Simulation summary

HSE06 hybrid DFT predicts that Au on Si's site next to interstitial Mn in diamond cubic Si [Fd-3m] (charge -1, spin 5/2, about C3v symmetry, nucleus: Mn with 9 Si at 2.50 to 2.76 Å and 1 Au at 2.52 Å, part of the defect and with the most spin) (remark: transition-metal guests' couplings missed their lab check; sensitive to the k-mesh; rough, as it's sensitive to the k-mesh; the orbital term is left out, and may be large) has a principal ⁵⁵Mn hyperfine value (smallest in size) of -42.6 MHz, a principal ⁵⁵Mn hyperfine value (middle in size) of -42.6 MHz, a principal ⁵⁵Mn hyperfine value (largest in size) of -45.1 MHz and a core-polarization part of the isotropic ⁵⁵Mn hyperfine coupling of -203 MHz.